DFT results

At the r2SCAN+rVV10//rev-vdW-DF2 level, Mo((CH3)3CN)2Cl2* -> Mo((CH3)3CN)2Cl* + Cl* on Mo(110) with 11.4×10¹⁴ Si cm⁻² preadsorbed (slab cell with a surface area of 1.75 nm²) (remark: the same calculation in rev-vdW-DF2 missed its lab check on clean surfaces' barriers; the surface itself rearranges; the clean surface's value is doubtful) shows an energy of the transition state less that on the clean surface, both relative to the gas of 3.33 eV. According to r2SCAN+rVV10, the reaction Ga-O + CH3OH → Ga-OCH3 + H-O of one molecule with one Ga-O bond in a-InGaZnO4 (at one 1.91 Å bond picked for a low transition state, with the attacked Ga bonded to 5 O, and the leaving O to 2 Ga and 1 In at angles of 104° and 105° to the bond, at the transition state) (remark: a learned potential made the glass; other bonds change too) has a Bader charge of the attacked Ga of 1.95 e, a Bader charge of the leaving O of -1.31 e, a Bader charge of the molecule's O of -1.22 e and a Bader charge of the transferred H of 0.64 e.